Simulation summary

ωB97M-V/SMD//B3LYP-D4 predicts that the aqueous cleavage of the Si-O bond of Si(OH)2F-OSi(OH)3 (a cluster model of SiO2) by H2F3⁻ (3 further explicit waters, etchant at 1 mol/L, associative path) (remark: this method missed its lab check) has a gas-phase electronic term ΔE‡_gas of the Gibbs energy of activation at 25 °C of 27.6 kJ/mol, a continuum solvation correction ΔΔG_solv to the free-energy barrier at 25 °C of -2.3 kJ/mol, a zero-point energy contribution to the Gibbs free energy of activation at 25 °C of -0.8 kJ/mol and a thermal enthalpy contribution to ΔG‡ at 25 °C of 0.4 kJ/mol. ωB97M-V/SMD//B3LYP-D4 gives the attack by the O atom of aqueous NH2OH on ZrO2 (modeled by the Zr(OH)3-OZr(OH)3 cluster) with rupture of the Zr–O bond (pathway with the entering group first bound to the metal, at 1 M etchant with 3 more explicit waters) (remark: this method missed its lab check; the metal has fewer neighbors than in many solids, so may react far more easily than its film; the metal may hold too few waters; ωB97M-V's barriers on metals are below measured ones; forms with a further bridge, which can be much lower, were left out) a gas-phase electronic term ΔE‡_gas of the Gibbs energy of activation at 25 °C of 78.8 kJ/mol, a continuum solvation correction ΔΔG_solv to the free-energy barrier at 25 °C of -24.6 kJ/mol, a zero-point energy contribution to the Gibbs free energy of activation at 25 °C of -1.2 kJ/mol, a thermal enthalpy contribution to ΔG‡ at 25 °C of -1.8 kJ/mol and an entropy term (-TΔS) of the free energy barrier at 25 °C of 2.6 kJ/mol. ωB97M-V/SMD//B3LYP-D4 gives the aqueous cleavage of the Ti-N bond of Ti(OH)3-NHTi(OH)3 (a cluster model of the oxidised surface of a nitride of Ti) by oxalic acid (pathway with the entering group first bound to the metal, at 1 M etchant with 3 more explicit waters) (remark: this method missed its lab check; the metal has fewer neighbors than in many solids, so may react far more easily than its film; the metal may hold too few waters; ωB97M-V's barriers on metals are below measured ones; forms with a further bridge, which can be much lower, were left out) a gas-phase electronic term ΔE‡_gas of the Gibbs energy of activation at 25 °C of 48.4 kJ/mol, a continuum solvation correction ΔΔG_solv to the free-energy barrier at 25 °C of -13.7 kJ/mol, a zero-point energy contribution to the Gibbs free energy of activation at 25 °C of -0.8 kJ/mol, a thermal enthalpy contribution to ΔG‡ at 25 °C of 0.0 kJ/mol and an entropy term (-TΔS) of the free energy barrier at 25 °C of -0.2 kJ/mol. ωB97M-V/SMD//B3LYP-D4 predicts that the aqueous cleavage of the Si-H bond of Si-H on the dimer of a nine-atom cage cut from Si(100) and capped with H (a cluster model of silicon) by F⁻ (associative pathway, 3 additional explicit waters, etchant concentration 1 mol/L) (remark: this method missed its lab check) has a gas-phase electronic term ΔE‡_gas of the Gibbs energy of activation at 25 °C of 6.5 kJ/mol, a continuum solvation correction ΔΔG_solv to the free-energy barrier at 25 °C of 82.8 kJ/mol, a zero-point energy contribution to the Gibbs free energy of activation at 25 °C of -8.6 kJ/mol, a thermal enthalpy contribution to ΔG‡ at 25 °C of -0.4 kJ/mol and an entropy term (-TΔS) of the free energy barrier at 25 °C of 58.2 kJ/mol. ωB97M-V/SMD//B3LYP-D4 predicts that aqueous HCl-assisted H2O2 oxidation of the Si-H bond of SiH2(GeH3)-H, a cluster model for SiGe (extra explicit H2O: 3, etchant: 1 M and preassociated, oxidation: single-step) (remark: this method missed its lab check; probably too high, as this functional overestimates saddles with a long O-O bond) has a gas-phase electronic term ΔE‡_gas of the Gibbs energy of activation at 25 °C of 80.5 kJ/mol, a continuum solvation correction ΔΔG_solv to the free-energy barrier at 25 °C of 27.3 kJ/mol, a zero-point energy contribution to the Gibbs free energy of activation at 25 °C of -8.1 kJ/mol, a thermal enthalpy contribution to ΔG‡ at 25 °C of 3.3 kJ/mol and an entropy term (-TΔS) of the free energy barrier at 25 °C of 40.5 kJ/mol. ωB97M-V/SMD//B3LYP-D4 gives aq. HO2⁻ oxidation of SiH2(GeH3)-GeH3 (Si-Ge bond, cluster model for SiGe) (no extra waters treated explicitly, 1 molar etchant, oxidation in multiple steps) (remark: this method missed its lab check; another path, with a much lower barrier, may be taken instead; with so few waters the barrier may be far off; ωB97M-V's barriers for Ge and SiGe are far above those from measured etch rates) a gas-phase electronic term ΔE‡_gas of the Gibbs energy of activation at 25 °C of 29.8 kJ/mol, a continuum solvation correction ΔΔG_solv to the free-energy barrier at 25 °C of 5.4 kJ/mol, a zero-point energy contribution to the Gibbs free energy of activation at 25 °C of -3.6 kJ/mol, a thermal enthalpy contribution to ΔG‡ at 25 °C of -1.7 kJ/mol and an entropy term (-TΔS) of the free energy barrier at 25 °C of 4.0 kJ/mol. ωB97M-V/SMD//B3LYP-D4 predicts that the aqueous cleavage of the Ge-Ge bond of GeH3-GeH3 (a cluster model of germanium) by F⁻ with NH4⁺ (3 extra explicit H2O, [preassociated etchant] = 1 M, direct route, no adduct) (remark: this method missed its lab check; ωB97M-V's barriers for Ge and SiGe are far above those from measured etch rates) has a gas-phase electronic term ΔE‡_gas of the Gibbs energy of activation at 25 °C of 118.9 kJ/mol, a continuum solvation correction ΔΔG_solv to the free-energy barrier at 25 °C of -7.8 kJ/mol, a zero-point energy contribution to the Gibbs free energy of activation at 25 °C of -7.9 kJ/mol, a thermal enthalpy contribution to ΔG‡ at 25 °C of 1.3 kJ/mol and an entropy term (-TΔS) of the free energy barrier at 25 °C of 45.6 kJ/mol. ωB97M-V/SMD//B3LYP-D4 predicts that the aqueous oxidation of the Si-H bond of Si-H at a corner of a ten-atom cage cut from silicon and capped with H, as on a (111) face (a cluster model of silicon) by H2O2 with F⁻ (nonconcerted oxidation, 3 additional explicit H₂O, 1 M preformed etchant complex) (remark: this method missed its lab check) has a gas-phase electronic term ΔE‡_gas of the Gibbs energy of activation at 25 °C of 3.1 kJ/mol, a continuum solvation correction ΔΔG_solv to the free-energy barrier at 25 °C of 87.9 kJ/mol, a zero-point energy contribution to the Gibbs free energy of activation at 25 °C of -10.3 kJ/mol, a thermal enthalpy contribution to ΔG‡ at 25 °C of 2.5 kJ/mol and an entropy term (-TΔS) of the free energy barrier at 25 °C of 48.9 kJ/mol. ωB97M-V/SMD//B3LYP-D4 gives rupture of the Si-O bond of Si(OH)2-O in cyclic Si(OH)2O(SiH2O)3 by H2PO4⁻ in water, Si(OH)2O(SiH2O)3 serving as a cluster model of SiO2 (associative pathway, 3 additional explicit waters, etchant concentration 1 mol/L) (remark: this method missed its lab check) a gas-phase electronic term ΔE‡_gas of the Gibbs energy of activation at 25 °C of -49.6 kJ/mol, a continuum solvation correction ΔΔG_solv to the free-energy barrier at 25 °C of 51.8 kJ/mol, a zero-point energy contribution to the Gibbs free energy of activation at 25 °C of 2.7 kJ/mol, a thermal enthalpy contribution to ΔG‡ at 25 °C of -3.5 kJ/mol and an entropy term (-TΔS) of the free energy barrier at 25 °C of 67.0 kJ/mol. ωB97M-V/SMD//B3LYP-D4 predicts that the aqueous cleavage of the Si-O bond of Si(OSiH3)F2-OSiH3 (a cluster model of SiO2) by water (4 further explicit waters, in pure water, associative path) (remark: this method missed its lab check) has a gas-phase electronic term ΔE‡_gas of the Gibbs energy of activation at 25 °C of -18.4 kJ/mol, a continuum solvation correction ΔΔG_solv to the free-energy barrier at 25 °C of -2.0 kJ/mol, a zero-point energy contribution to the Gibbs free energy of activation at 25 °C of 8.4 kJ/mol, a thermal enthalpy contribution to ΔG‡ at 25 °C of -3.5 kJ/mol and an entropy term (-TΔS) of the free energy barrier at 25 °C of 60.8 kJ/mol. ωB97M-V/SMD//B3LYP-D4 predicts that the reaction of the SiGe model cluster Si(GeH3)3-GeH3 with HF2⁻ and NH4⁺ in water that breaks the Si–Ge bond (3 extra explicit H2O, [preassociated etchant] = 1 M, direct route, no adduct) (remark: this method missed its lab check; ωB97M-V's barriers for Ge and SiGe are far above those from measured etch rates) has a gas-phase electronic term ΔE‡_gas of the Gibbs energy of activation at 25 °C of 80.4 kJ/mol, a continuum solvation correction ΔΔG_solv to the free-energy barrier at 25 °C of -26.6 kJ/mol, a zero-point energy contribution to the Gibbs free energy of activation at 25 °C of 0.0 kJ/mol, a thermal enthalpy contribution to ΔG‡ at 25 °C of 0.7 kJ/mol and an entropy term (-TΔS) of the free energy barrier at 25 °C of 54.4 kJ/mol. ωB97M-V/SMD//B3LYP-D4 predicts that the Ti-N bond cleavage of TiF3-NHTi(OH)3 by aqueous HO2⁻ with retention of its O-O bond, as a cluster model of the oxidised surface of a nitride of Ti (pathway with the entering group first bound to the metal, at 1 M etchant with 3 more explicit waters) (remark: this method missed its lab check; the metal has fewer neighbors than in many solids, so may react far more easily than its film; the metal may hold too few waters; ωB97M-V's barriers on metals are below measured ones; forms with a further bridge, which can be much lower, were left out) has a gas-phase electronic term ΔE‡_gas of the Gibbs energy of activation at 25 °C of 7.5 kJ/mol, a continuum solvation correction ΔΔG_solv to the free-energy barrier at 25 °C of 26.6 kJ/mol, a zero-point energy contribution to the Gibbs free energy of activation at 25 °C of -0.5 kJ/mol, a thermal enthalpy contribution to ΔG‡ at 25 °C of -1.7 kJ/mol and an entropy term (-TΔS) of the free energy barrier at 25 °C of 1.9 kJ/mol.